DFT results

Q: What does DFT-PBEsol give for Nb2TlCsO7 (space group P4/mmm, No. 123) (at p = 2 GPa)?
A: The cell volume per atom is 15.0 Å3/atom.

Q: What does DFT (LDA) give for SnPbTe2 (space group P4/mmm, No. 123)?
A: The cell volume per atom is 31.3 Å3/atom.